DFT results

Calculations on orthorhombic Cu2O3 (No. 43) with r2SCAN meta-GGA yield a ρ of 5.93 g/cc and an E_coh of 3.81 eV atom⁻¹.

Calculations on KAlSiO4 (P31c) with DFT (PBE) yield a ρ of 2.51 g/cc, a formation energy ΔEcp relative to the most competing phases of -43 meV/atom and an E_coh of 5.82 eV atom⁻¹. In the lab, KAlSiO4 (kaliophilite (synthetic)) shows a density of 2.641 g/cm³ (298 K).

With r2SCAN meta-GGA, we obtain for cubic F6YbZr (No. 225) a ρ of 3.95 g/cc, a formation energy ΔEcp relative to the most competing phases of 30 meV/atom and an E_coh of 5.66 eV atom⁻¹.

With r²SCAN+rVV10, we obtain for trigonal Mo3O8Sn2 (No. 156) a ρ of 5.60 g/cc, a formation energy ΔEcp relative to the most competing phases of 122 meV/atom and an E_coh of 5.49 eV atom⁻¹.

With r2SCAN meta-GGA, we obtain for orthorhombic N3WZr (No. 63) a ρ of 9.86 g/cc, an E_coh of 6.71 eV atom⁻¹ and a D(EF) of 0.26 per eV per atom.

Calculations on monoclinic Cl15Mo2W3 (No. 12) with r²SCAN+U+rVV10 yield a ρ of 4.39 g/cc and a formation energy ΔEcp relative to the most competing phases of 0 meV/atom.

Calculations on tetragonal Hf2Ni9Zr (No. 123) with r2SCAN meta-GGA yield a ρ of 10.65 g/cc, an E_coh of 5.47 eV atom⁻¹ and a D(EF) of 0.185 per eV per atom.

With r²SCAN+U, we obtain for monoclinic AgFe2O4 (No. 12) a ρ of 4.91 g/cc, a formation energy ΔEcp relative to the most competing phases of 144 meV/atom and a D(EF) of 0.24 per eV per atom.

With r²SCAN+U, we obtain for Cs2CoVF6 (Pmma) a ρ of 4.46 g/cc and a formation energy ΔEcp relative to the most competing phases of 93 meV/atom.

With r2SCAN meta-GGA, we obtain for Co2IrPd2 (Immm) a ρ of 12.86 g/cc, an E_coh of 4.90 eV atom⁻¹ and a D(EF) of 0.842 per eV per atom.

Calculations on orthorhombic BV (No. 62) (no spin) with r2SCAN meta-GGA yield a ρ of 5.70 g/cc, an E_coh of 6.34 eV atom⁻¹ and a D(EF) of 0.239 per eV per atom. As measured, BV (Cmcm) has a density of 5.6 g/cm³.

With r2SCAN meta-GGA, we obtain for trigonal B5PS2Se2 (No. 156) a ρ of 3.43 g/cc, a formation energy ΔEcp relative to the most competing phases of 52 meV/atom and an E_coh of 4.85 eV atom⁻¹.

Calculations on Sb2O5 (C2/c) with r2SCAN meta-GGA yield a ρ of 6.65 g/cc and an E_coh of 4.17 eV atom⁻¹. Experiment gives it a density of 6.7 g/cm³ and a cohesive energy of 4.2 eV per atom.

Calculations on trigonal N3ScSm2 (No. 164) with DFT (PBE) yield a ρ of 7.32 g/cc and a D(EF) of 0.03 per eV per atom.

Calculations on trigonal NbRu3Sn2 (No. 164) with DFT (PBE) yield a ρ of 10.58 g/cc, a formation energy ΔEcp relative to the most competing phases of 40 meV/atom, an E_coh of 5.74 eV atom⁻¹ and a D(EF) of 1.16 per eV per atom.

With r2SCAN meta-GGA, we obtain for tetragonal Cl4CuSb (No. 88) a ρ of 4.02 g/cc and an E_coh of 2.73 eV atom⁻¹.